{"formula": "Ti3Ta2NbC6", "sg": "P-3m1, no. 164", "xc": "GGA-PBEsol", "E_form [eV per atom]": -0.85}
{"formula": "Rb2LuGaBr6", "sg": "R-3, no. 148", "xc": "r2SCAN meta-GGA", "average electron effective mass [m_e]": 0.68}
{"formula": "HfThBr8", "sg": "I-4m2, no. 119", "xc": "HSE06 hybrid DFT", "calculated min. direct gap [eV]": 3.629}
{"formula": "Ca4TeSI2", "sg": "P2/m, no. 10", "xc": "DFT-LDA", "E_form [eV per atom]": -1.71}